compound  case  functional  remark  result
sapphire (Al2O3)  C_Al-H_i associate, charge 0, atom: C with 1 H at 1.04 Å and 3 O at 1.45 Å, part of the defect  r2SCAN meta-GGA  -  Bader charge of C (ground state) 1.35 e
clean Si-Co-Si trilayer-terminated CoSi2(111)  C atom (bonded to H, 2 C and Mg; one of 3 alike) of intact adsorbed MgCp2, adsorption density 0.91 nm⁻²  r²SCAN on r²SCAN+rVV10 geometries  partly dissociated, with a bond stretched by over 18%  Bader charge of C (ground state) -0.12 e; Bader charge of C (with the core hole, counting its charge) -1.32 e; adsorbate's gain of Bader electrons with the core hole (which overstates the charge transfer) 0.65; range of the initial-state C 1s shifts over the like atoms (highest less lowest) 0.27 eV